DFT-PBE predicts that PbSn [R-3m] (-1.5% biaxial strain in the (10-10) plane) (remark: doubtful) has an energy relative to the unstrained structure of -2.171 meV per atom.
PET-OMAD-S+D3(BJ) (machine-learned potential) gives a freestanding sheet of PtPdSe2S2 (uniaxial strain of +1.5% parallel to the shortest primitive vector) an energy relative to the unstrained structure of 2.082 meV per atom and a σ2D (uniaxial, tensile positive) of 0.872 N/m.
Tersoff (force field) gives B3 ZnO (biaxially strained by -4.5% in the (110) plane, cell otherwise fixed) an energy relative to the unstrained structure of 48.79 meV per atom and a mean in-plane normal stress in the tension-positive convention of -15.69 GPa.
PET-MAD-S 1.6 (machine-learned potential) predicts that In2AsN [P-4m2] (-1% (001) biaxial strain) has an energy relative to the unstrained structure of 1.400 meV per atom and a mean in-plane normal stress in the tension-positive convention of -1.053 GPa.
GFN1-xTB (tight binding) predicts that Ge3Si5 [Amm2] (-2.4% uniaxial strain along [010], other dimensions held) has an energy relative to the unstrained structure of 6.112 meV per atom and a uniaxial stress (tension positive) of -3.621 GPa.
DFT-PBEsol gives Al2NP [R3m] (uniaxial [1-100] strain of -2%) an energy relative to the unstrained structure of 2.300 meV per atom and a uniaxial stress (tension positive) of -2.788 GPa.
PET-OMAD-S (machine-learned potential) predicts that CuAu-ordered Ga2PAs [P-4m2] (-0.5% biaxial strain in the (001) plane) has an energy relative to the unstrained structure of 0.367 meV per atom and a mean in-plane normal stress in the tension-positive convention of -0.553 GPa.
PET-OMat-S (machine-learned potential) predicts that MnCo2Fe3 [P4/mmm] (-3% (001) biaxial strain) has an energy relative to the unstrained structure of 16.47 meV per atom and a mean in-plane normal stress in the tension-positive convention of -7.496 GPa.
SevenNet-0 (machine-learned potential) predicts that SnCuAg2 [Pm] (biaxially strained by +2.4% in the (001) plane, cell otherwise fixed) has an energy relative to the unstrained structure of 10.44 meV per atom and a mean in-plane normal stress in the tension-positive convention of 3.614 GPa.
PET-OMAD-S+D3(BJ) (machine-learned potential) predicts that CdMg4S4Te [R3m] (+2% biaxial strain in the (0001) plane) has an energy relative to the unstrained structure of 4.917 meV per atom and a mean in-plane normal stress in the tension-positive convention of 1.626 GPa.
SevenNet-l3i5 (machine-learned potential) gives RuMnLaSi2 [I-4m2] (under uniaxial strain of +3% in the [100] direction, other dimensions fixed) an energy relative to the unstrained structure of 7.763 meV per atom and a uniaxial stress (tension positive) of 4.571 GPa.
PET-OMAD-S (machine-learned potential) predicts that MoW2O9 [Cmmm] (biaxially strained by +2% in the (001) plane, cell otherwise fixed) has an energy relative to the unstrained structure of 16.06 meV per atom and a mean in-plane normal stress in the tension-positive convention of 8.262 GPa.
EAM (force field) predicts that ordered W0.5Mo0.5 [Cmmm] (uniaxial [001] strain of +0.5%) has an energy relative to the unstrained structure of 0.450 meV per atom and a uniaxial stress (tension positive) of 1.820 GPa.
DFT-PBE gives GaAl5As6 [Cm] (+2% uniaxial strain along [100]) an energy relative to the unstrained structure of 2.857 meV per atom and a uniaxial stress (tension positive) of 1.955 GPa.
PET-OMat-S (machine-learned potential) predicts that wurtzite InSb [P63mc] (shear strain of +0.75% between the [0001] and [11-20] directions) has an energy relative to the unstrained structure of 0.087 meV per atom and a τ_shear of 0.110 GPa.
EAM (force field) predicts that AuPt [P4/mmm] (+1% (110) biaxial strain) has an energy relative to the unstrained structure of 1.974 meV per atom and a mean in-plane normal stress in the tension-positive convention of 1.321 GPa.
GFN1-xTB (tight binding) gives AlIn5P5As [P3m1] (uniaxial [1-100] strain of +1.6%) an energy relative to the unstrained structure of 1.348 meV per atom and a uniaxial stress (tension positive) of 1.081 GPa.
rigid-ion Morse (force field) predicts that ilmenite TiNiO3 (under uniaxial strain of +2.4% in the [1-100] direction, other dimensions fixed) has an energy relative to the unstrained structure of 5.958 meV per atom and a uniaxial stress (tension positive) of 7.453 GPa.
DFT (LDA) predicts that Cs2ZrI6 [Fm-3m] (-0.8% biaxial strain in the (001) plane) has an energy relative to the unstrained structure of 0.401 meV per atom and a mean in-plane normal stress in the tension-positive convention of -0.211 GPa.
Tersoff (force field) gives ordered Ge0.125Si0.875 [R3] (+0.8% (0001) biaxial strain) an energy relative to the unstrained structure of 1.156 meV per atom and a mean in-plane normal stress in the tension-positive convention of 1.245 GPa.
Tersoff (force field) gives SC16 GaAs [Pa-3] (-3% (111) biaxial strain) an energy relative to the unstrained structure of -11.56 meV per atom and a mean in-plane normal stress in the tension-positive convention of -2.035 GPa.
rigid-ion Morse (force field) gives orthorhombic TiBaO3 (biaxially strained by -2.4% in the (001) plane, cell otherwise fixed) (remark: doubtful) an energy relative to the unstrained structure of 19.75 meV per atom and a mean in-plane normal stress in the tension-positive convention of -10.90 GPa.
PET-OMat-S (machine-learned potential) gives Chevrel phase Mo6LuS8 (-1.2% (0001) biaxial strain) an energy relative to the unstrained structure of 2.101 meV per atom and a mean in-plane normal stress in the tension-positive convention of -1.595 GPa.
PET-OMat-S (machine-learned potential) gives Ti8Al4CN3 [P-3m1] (+1.5% biaxial strain in the (10-10) plane) an energy relative to the unstrained structure of 5.945 meV per atom and a mean in-plane normal stress in the tension-positive convention of 4.555 GPa.